Simulation summary

CoCaSb2 (space group P4/nmm), at 6 gigapascals; DFT (PBEsol) (remark: doubtful: differences from other cells or methods may come from unequal k-meshes, smearings or other settings); magnetocrystalline anisotropy energy (positive for an easy axis) 0.012 meV per atom; magneto-crystalline anisotropy energy (MAE) per volume (positive values favour an easy axis) 0.097 MJ/m³
ZnPt2Fe (space group P4/mmm), biaxially strained by -1.2% in the (001) plane; DFT (LDA) (remark: doubtful); magnetocrystalline anisotropy energy (positive for an easy axis) 0.333 meV per atom; magneto-crystalline anisotropy energy (MAE) per volume (positive values favour an easy axis) 4.048 MJ/m³
Cr5Ir (space group P4/mmm); DFT (PBEsol) (remark: doubtful); magnetocrystalline anisotropy energy (positive for an easy axis) -0.095 meV per atom; magneto-crystalline anisotropy energy (MAE) per volume (positive values favour an easy axis) -1.305 MJ/m³
Au3Mn2 (space group I4/mmm); DFT (PBEsol) (remark: doubtful); magnetocrystalline anisotropy energy (positive for an easy axis) 0.041 meV per atom; magneto-crystalline anisotropy energy (MAE) per volume (positive values favour an easy axis) 0.414 MJ/m³
CoPt2Cu3 (space group Pmmm), +1.5% biaxial strain in the (001) plane, other dimensions held; DFT (LDA) (remark: doubtful); magnetocrystalline anisotropy energy (positive for an easy axis) 0.062 meV per atom; magneto-crystalline anisotropy energy (MAE) per volume (positive values favour an easy axis) 0.790 MJ/m³
Rh5Co3 (space group P4/mmm), keeping the Co3Pt5 lattice; DFT (PBEsol) (remark: doubtful); magnetocrystalline anisotropy energy (positive for an easy axis) -0.012 meV per atom; magneto-crystalline anisotropy energy (MAE) per volume (positive values favour an easy axis) -0.139 MJ/m³
AuCu2Fe (space group R-3m); DFT (PBEsol) (remark: doubtful: the k-mesh, or the interpolation on it, may be too coarse); magnetocrystalline anisotropy energy (positive for an easy axis) 0.055 meV per atom; magneto-crystalline anisotropy energy (MAE) per volume (positive values favour an easy axis) 0.671 MJ/m³
Ni5Pt2Fe3 (space group P4/mmm); DFT (PBEsol) (remark: doubtful); magnetocrystalline anisotropy energy (positive for an easy axis) -0.172 meV per atom; magneto-crystalline anisotropy energy (MAE) per volume (positive values favour an easy axis) -2.349 MJ/m³
CuPt5Co4 (space group P4/mmm), biaxially strained by +2% in the (001) plane; DFT (PBEsol) (remark: doubtful); magnetocrystalline anisotropy energy (positive for an easy axis) 0.231 meV per atom; magneto-crystalline anisotropy energy (MAE) per volume (positive values favour an easy axis) 2.805 MJ/m³
Co2Fe3 (space group P-3m1); DFT (PBEsol) (remark: doubtful); magnetocrystalline anisotropy energy (positive for an easy axis) -0.043 meV per atom
Al4PbFe5 (space group P4/mmm); DFT (PBEsol) (remark: doubtful); magnetocrystalline anisotropy energy (positive for an easy axis) -0.081 meV per atom; magneto-crystalline anisotropy energy (MAE) per volume (positive values favour an easy axis) -0.997 MJ/m³
Au5CrAs (space group P4/mmm); DFT (PBEsol) (remark: not the ground state; doubtful); magnetocrystalline anisotropy energy (positive for an easy axis) 0.058 meV per atom; magneto-crystalline anisotropy energy (MAE) per volume (positive values favour an easy axis) 0.520 MJ/m³
MnPtNi2 (space group P4/mmm), on the lattice of MnPtPd2; DFT (PBEsol) (remark: doubtful); magnetocrystalline anisotropy energy (positive for an easy axis) 0.210 meV per atom; magneto-crystalline anisotropy energy (MAE) per volume (positive values favour an easy axis) 2.355 MJ/m³